{"formula": "α-Al2O3", "case": "Zr–Ga complex (Zr(Al)–Ga(Al)), charge 0, spin 1/2, about C1 symmetry, nucleus: O with 3 Al at 1.82 to 1.94 Å and 1 Zr at 2.09 Å, 2.09 Å from the atom with the most spin", "xc": "HSE06", "remark": "this charge is never the stable one", "principal ¹⁷O hyperfine value (smallest in size) [MHz]": 5.28, "principal ¹⁷O hyperfine value (middle in size) [MHz]": 5.62, "principal ¹⁷O hyperfine value (largest in size) [MHz]": -10.1, "core-polarization part of the isotropic ¹⁷O hyperfine coupling [MHz]": 2.62}